Computed values

Formula & Space group & Case & Method & Result \\
\hline
Ga$_{3}$AlO$_{6}$ & R3, no. 146 & (0001) biaxial strain, ε = +3% & DFT-PBE & lowest optical phonon frequency at Γ (imaginary shown as negative) 146.3 cm^-1; relative permittivity ε$_{r}$ (electronic contribution, averaged over directions) 4.345; mean long-wavelength refractive index 2.084; optical anisotropy Δn (n$_{e}$ − n$_{o}$) -0.056 \\
GeSiO$_{4}$ & Cmmm, no. 65 & - & B3LYP & calculated E$_{g}$^dir 5.379 eV \\
Mo$_{6}$C$_{5}$ & C2/m, no. 12 & - & DFT-PBE & lattice parameter a 5.364 Å; lattice parameter b 9.348 Å; length of lattice vector c 5.319 Å; ρ$_{calc}$ 8.407 g/cm^3; mean distance to the closest neighbouring atom 2.078 Å; conventional unit cell angle β 109.7 degrees \\
WGePbO$_{6}$ & P2, no. 3 & - & DFT-PBEsol & average volume per atom 20.7 Å^3/atom \\